With HSE06, with the vacuum from r2SCAN+rVV10, we obtain for the (011) surface of K6CuBiO2 [Cmmm] an ionisation energy calculated with HSE06 of 2.81 eV and an electron affinity (EA) from the HSE06 hybrid functional of 1.57 eV. Calculations on the (10-1) facet of monoclinic TlBiP2S6 [P21, no. 4] with HSE06, with the vacuum from r2SCAN+rVV10 yield an ionisation energy calculated with HSE06 of 6.28 eV and an EA (HSE06, most stable surface) of 3.60 eV. With HSE06, with the vacuum from r2SCAN+rVV10, we obtain for the (001) facet of tetragonal AgCuAl2Te4 [P-4m2, no. 115] an ionisation energy calculated with HSE06 of 4.77 eV and an EA (HSE06, most stable surface) of 3.05 eV. With HSE06, with the vacuum from r2SCAN+rVV10, we obtain for the (11-1) surface of YBiO4 [P2/c] an ionisation energy calculated with HSE06 of 8.09 eV and an electron affinity (EA) from the HSE06 hybrid functional of 5.89 eV.